Simulation summary

mullite-type Al4Bi2O9, Cd_Al defect (6-fold site), 1 in 8 by hybrid DFT (HSE06) => calculated ε(lowest unoccupied) − ε(highest occupied) 0.000 eV